Computed values

Within RPBE, ScInN2 in Pmmn is found to have a formation energy of -0.60 eV/atom.